Simulation summary

- tetragonal Zr₄NiCu(100) slab (I422), slab thickness = 9.8 Å: EAM (force field) surface energy 2.14 J/m2
- tetragonal K₂HgSnSe₄(100) slab (I4̄2m), slab thickness = 12.0 Å: HSE06 hybrid DFT surface energy 0.17 J/m2
- orthorhombic AgBiSF₂(100) slab (Cmcm), slab thickness = 3.8 Å: DFT (PBEsol) surface energy 0.20 J/m2
- orthorhombic NaIO₃ (sodium iodate) (Pnma), (100) face, slab thickness = 12.8 Å: MACE-MPA-0 (machine-learned potential) surface energy 0.34 J/m2
- tetragonal ZrPt₇Si₂(100) slab (I4/mmm), slab thickness = 6.0 Å: optPBE-vdW (remark: doubtful: it includes the strain energy of another functional's geometry) surface energy 1.93 J/m2
- rhombohedral Ru₃PtGa₄(101̄0) slab (R3̄m), slab thickness = 4.9 Å: r2SCAN+D3(BJ) (remark: doubtful: it includes the strain energy of another functional's geometry) surface energy 2.46 J/m2
- tetragonal WPtCu(100) slab (P4/nmm), slab thickness = 5.5 Å: DFT (PBEsol) surface energy 2.59 J/m2
- orthorhombic Zr₃CAs(110) slab (Cmcm), slab thickness = 6.6 Å: HSE06 hybrid DFT (remark: doubtful: it includes the strain energy of another functional's geometry) surface energy 2.27 J/m2
- Pt3AuSb8 (R-3), (0001) surface, 7.5 Å film: r2SCAN meta-GGA surface energy 1.18 J/m2
- cubic ScZrZn₂(110) slab (Fm3̄m), slab thickness = 4.7 Å: HSE06 hybrid DFT (remark: doubtful: it includes the strain energy of another functional's geometry) surface energy 1.44 J/m2
- hexagonal FrLuS₂(112̄0) slab (P6₃/mmc), slab thickness = 7.9 Å: HSE06 hybrid DFT surface energy 0.43 J/m2
- hexagonal NbRu₃(0001) slab (P6₃/mmc), slab thickness = 6.5 Å: HSEsol (remark: doubtful: it includes the strain energy of another functional's geometry) surface energy 2.69 J/m2
- hexagonal Al₃As₂Sb(101̄0) slab (P6₃mc), slab thickness = 10.7 Å: MACE-MPA-0+D3(BJ) (machine-learned potential) surface energy 0.72 J/m2
- orthorhombic InAlAsSb(100) slab (Pmmn), slab thickness = 7.5 Å: GAM (remark: doubtful: it includes the strain energy of another functional's geometry) surface energy 0.15 J/m2
- In3GaN2As2 (Cm), (010) surface, 7.7 Å film: PET-OMAD-S+D3(BJ) (machine-learned potential) surface energy 0.97 J/m2
- monoclinic InGa₂AsSb₂(010) slab (Cm), slab thickness = 8.6 Å: r2SCAN meta-GGA surface energy 0.49 J/m2
- monoclinic InGa₂P₃(100) slab (C2/m), slab thickness = 17.9 Å: HSE06 hybrid DFT surface energy 0.80 J/m2
- tetragonal TiNi₂Ga(110) slab (P4/mmm), slab thickness = 8.5 Å: HSE12+SOC (remark: doubtful: it includes the strain energy of another functional's geometry) surface energy 1.50 J/m2
- WCo2Ni (I4/mmm), (100) surface, 5.4 Å film: r2SCAN+rVV10 surface energy 3.80 J/m2
- trigonal In₃AlAs₂Sb₂(112̄0) slab (P3m1), slab thickness = 6.6 Å: HSE06 hybrid DFT (remark: doubtful: it includes the strain energy of another functional's geometry) surface energy 0.40 J/m2
- trigonal CsNa₂Bi(101̄1) slab (P3̄m1), slab thickness = 8.9 Å: PET-OMAD-S (machine-learned potential) surface energy 0.29 J/m2
- trigonal La₃Bi₂Se(101̄0) slab (P3̄m1), slab thickness = 15.7 Å: HSE03 (remark: doubtful: it includes the strain energy of another functional's geometry) surface energy 1.22 J/m2
- orthorhombic KMnO₄ (potassium permanganate) (Pnma), (001) face, slab thickness = 3.7 Å: LDA+U (remark: doubtful: it includes the strain energy of another functional's geometry) surface energy 0.24 J/m2
- perovskite YGaO3 (Pnma), (100) surface, 5.5 Å film: r2SCAN+D3(BJ)-ATM surface energy 1.56 J/m2